First-principles data

LaBN2 (R-3c) | r²SCAN | electron effective mass m*: 0.90 m₀
Fe-Al compound Fe3Al8 (C2/c) | r²SCAN | compression modulus: 114 GPa
ordered K0.2Na0.8H (C2/m) | r²SCAN | effective mass of electrons along the crystallographic b axis: 0.38 m₀ | me* (13° from [101]): 0.63 m₀ | me* (5° from [10−1]): 1.2 m₀
Mg3ZnO4 (R-3m) | r²SCAN shifted to the HSE06 gap | photon energy hν at the 1 per micron onset of direct absorption: 5.66 eV | computed onset–gap separation (E_onset − E_gap): 0.47 eV | photon energy hν at the 10 per micron onset of direct absorption: 6.16 eV | direct absorption coefficient at 589 nm: 0.00 per μm | photovoltaic efficiency limit of a 0.5 μm film from direct optical transitions: 0.0 %
Mg4Ir2InSi (P-6m2) | r²SCAN | Ir-5d N(EF) per eV per Ir atom: 0.65 | In-5s N(EF) per eV per In atom: 0.069 | In-5p N(EF) per eV per In atom: 0.98 | Si-3p N(EF) per eV per Si atom: 0.75
NaDyNiWO6 (P21) | r²SCAN+U | ΔE to next VB (same spin): 0.00 eV
ordered Zr0.5Ti0.5GeSb (P4mm) | r²SCAN | 4p orbital population per Ge atom (occupied states): 2.8 | normalized first moment of the occupied Ge 4p projected density of states about EF: -3.24 eV | 5s orbital population per Sb atom (occupied states): 1.6 | normalized first moment of the occupied Sb 5s projected density of states about EF: -9.25 eV | 5p orbital population per Sb atom (occupied states): 3.4 | normalized first moment of the occupied Sb 5p projected density of states about EF: -2.82 eV
LaCoGa4 (Pmma) | r²SCAN | DOS at the Fermi level: 0.24 per eV per atom
V3FeRu2 (Cmmm) | r²SCAN | Vzz at the Fe nucleus: -0.77 ×10²¹ V/m² | ηQ(Fe): 0.28
copper rhodium sulfide (CuRhS2) (R3m) | r²SCAN | r2SCAN-calculated gap in the absence of spin-orbit effects: 0.17 eV
C18H12N4O4 (P-1) | r²SCAN+rVV10 | first-neighbor distance r(C–H): 1.08 Å | first-neighbor distance r(C–O): 1.17 Å | first-neighbor distance r(C–N): 1.21 Å | nearest-neighbour spacing d(C–C): 1.39 Å
Mg-Ga-Al compound Mg12Ga6Al (R-3) | r²SCAN | Ga-4s N(EF) per eV per Ga atom: 0.11 | Ga-4p N(EF) per eV per Ga atom: 0.48 | Al-3p N(EF) per eV per Al atom: 0.46